{"formula": "monoclinic SbTeSe3", "sg": "P21/m, no. 11", "case": "(010) slab", "xc": "r2SCAN+rVV10", "remark": "perhaps lowered by a distortion", "surface energy per unit area [J/m2]": 0.16}
{"formula": "orthorhombic Y2Rh2Zn", "sg": "Immm, no. 71", "xc": "r2SCAN+rVV10", "mean atomic volume [Å3/atom]": 19.6}
{"formula": "orthorhombic TlHgAsS3", "sg": "Cmce, no. 64", "case": "(001) slab", "xc": "RPBE", "remark": "relaxed again to a c axis 22% longer than its try's", "DFT-RPBE adsorption energy E_ads of O [eV]": 1.59, "RPBE adsorption energy of CO [eV]": 0.03, "RPBE adsorption energy of O relative to that of CO [eV]": 1.56}
{"formula": "monoclinic Ba2ZnO3", "sg": "C2/c, no. 15", "xc": "HSE06 with spin-orbit coupling where it matters, at 300 K", "m*_DOS,e (HSE06) [m_e]": 0.37}
{"formula": "TiMoTc2", "sg": "Fm-3m", "case": "(210) surface", "xc": "r2SCAN+rVV10", "surface energy per unit area [J/m2]": 3.69}
{"formula": "monoclinic CaCrF5", "sg": "C2/c, no. 15", "xc": "r2SCAN+U", "net magnetization [μ_B/atom]": 0.00}
{"formula": "tetragonal Cu16Mg8Sn7RuTe32", "sg": "I-42m, no. 121", "xc": "r2SCAN+rVV10", "volumetric mass density [g/cc]": 5.54, "formation energy with respect to competing phases [meV/atom]": 62, "cohesive energy per atom [eV per atom]": 3.32}
{"formula": "monoclinic RbLiMoO4", "sg": "Cc, no. 9", "case": "(11-1) slab", "xc": "r2SCAN+rVV10", "remark": "may be polar", "surface energy per unit area [J/m2]": 0.60}